melilite CoSr2Ge2O7 (element: O, face: (0 0 1)) was studied in r2SCAN+U, where its energy of a vacancy of O in a face equals 3.34 eV.
hexagonal KGe2V3O9 in P63/mmc was studied in r2SCAN+U, where its energy of a vacancy of O in a face equals 2.49 eV.
V2O3 in Ibca was studied in r2SCAN+U, where its energy of a vacancy of O in a face equals 4.88 eV.
Within DFT-r2SCAN, trigonal MgGeTeO6 in P-31c is found to have an energy of a vacancy of O in a face of 2.27 eV.
orthorhombic FeO (ferrous oxide) in Immm was studied in r2SCAN+U, where its energy of a vacancy of O in a face equals 4.92 eV.
Y2VO5 in C2/c was studied in r2SCAN+U, where its energy of a vacancy of O in a face equals 4.74 eV.
Within r2SCAN+U, NiO(OH) in Cm is found to have an energy of a vacancy of O in a face of 0.45 eV.
Within r2SCAN+U, SrMo2O4 in I41/amd is found to have an energy of a vacancy of O in a face of 5.04 eV.